DFT results

Calculations on a neutral Hf-on-Rh antisite (site 2 of 3) in La2HfRh4Ge3 (space group P-4m2) (30-atom cell) with r2SCAN yield a mean radial displacement of the defect's first coordination shell (positive outward) of 0.170 angstrom and a maximum host-atom displacement Δr_max of 0.211 angstrom.
With r2SCAN, we obtain for the neutral Ta vacancy (site 2 of 2) in ordered Ta2.5Nb0.5Rh (space group P-4m2) (supercell of 32 atoms) a mean radial displacement of the defect's first coordination shell (positive outward) of -0.026 angstrom and a maximum host-atom displacement Δr_max of 0.207 angstrom.